Calculated properties

Ge (diamond cubic) Σ17[001](530) STGB by hybrid DFT (HSE06) (remark: not checked against measurements) => work of separation 1.85 J/m²